SevenNet-0 (machine-learned potential) gives the point defect Al_{Si} in wurtzite SiC (1 in every 18 substituted) a ΔE_sub of 0.73 eV.
DFT-PBEsol predicts that the point defect Ni_{Cu} in chalcopyrite GaCuSe2 (1 in every 8 substituted) has a ΔE_sub of 0.58 eV.
DFT-PBEsol gives the point defect In_{Ge} in WGeSi (I4mm) (1 in every 9 substituted) a ΔE_sub of 1.36 eV.
DFT (r2SCAN) gives Hg substituting for Ga in K2NaGaAs2 (C2/c) (1 in 4) a ΔE_sub of 1.57 eV.
PW91 predicts that Si substituting for P (site 2 of 5) in Ga4Al4P5As3 (Cm) (1 in 10) (remark: doubtful: it includes the strain energy of another functional's geometry) has a ΔE_sub of 2.04 eV.
DFT-PBE gives the point defect Si_{N} in AlInNSb (R3m) (1 in every 7 substituted) (remark: doubtful: it includes the strain energy of another functional's geometry) a ΔE_sub of 0.45 eV.
DFT-PBE predicts that the point defect Zn_{Al} in θ-CuAl2 (1 in every 16 substituted) has a ΔE_sub of 0.34 eV.
DFT-PBE gives the point defect Ti_{Y} in InScYN3 (P3m1) (1 in every 4 substituted) a ΔE_sub of 0.85 eV.
PET-MAD-S 1.6 (machine-learned potential) predicts that the point defect Pb_{In} (next to 3 As and 1 P) in ordered InP0.4As0.6 (Cm) (1 in every 15 substituted) has a ΔE_sub of 1.17 eV.
r2SCAN+D3(BJ)-ATM gives the point defect Zn_{Ga} in ordered ScGa0.5Al0.5O3 (R3) (1 in every 4 substituted) (remark: doubtful: it includes the strain energy of another functional's geometry) a ΔE_sub of 3.21 eV.
PBE+D3(BJ) gives the point defect Br_{S} (site 2 of 2) in Zr3S2Se4 (R3) (1 in every 8 substituted) (remark: doubtful) a ΔE_sub of -0.08 eV.
PET-OMat-S (machine-learned potential) gives the point defect Ta_{W} in ordered W0.25Mo0.75N (P-3m1) (1 in every 4 substituted) a ΔE_sub of -1.64 eV.
revPBE gives Bi substituting for Sn in SnSiO4 (P-421m) (1 in 4) (remark: doubtful: it includes the strain energy of another functional's geometry) a ΔE_sub of 3.16 eV.
DFT (r2SCAN) gives the point defect As_{S} in ordered Hg0.5Cd0.5S0.5Te0.5 (P-4m2) (1 in every 8 substituted) a ΔE_sub of 1.46 eV.
DFT (LDA) gives P substituting for S (site 1 of 3) in WMoS3Te (P3m1) (1 in 12) (remark: doubtful: it includes the strain energy of another functional's geometry) a ΔE_sub of 1.59 eV.
DFT-PBEsol predicts that Ge substituting for Ga (4-fold site) in GaVC2 (P3m1) (1 in 8) (remark: doubtful) has a ΔE_sub of -0.60 eV.